DFT results

Compound & Symmetry & Theory & Magnetization M [μ_B/atom] \\
\hline
Cs₂HfGe₂O₆ & R-3m & r2SCAN+rVV10 & 0.0 \\
Cs₃YBi₂ intermetallic & Ibam & r2SCAN & 0.0 \\
W₃Al intermetallic & Pm-3n & r2SCAN & 0.0 \\
LiNi₄O₈ (lithium nickel oxide) & C2/m & r2SCAN+U & 0.1 \\
Rb₄Cu₇Se₇ (rubidium copper selenide) & C222₁ & r2SCAN+rVV10 & 0.0 \\
Be2Si8C9 & P3m1 & r2SCAN & 0.0 \\
SrOs₃RhB₄ (strontium osmium rhodium boride) & I-4 & r2SCAN & 0.0 \\
Pb₄HfSn₂TeO₁₃ & P2₁ & r2SCAN & 0.0 \\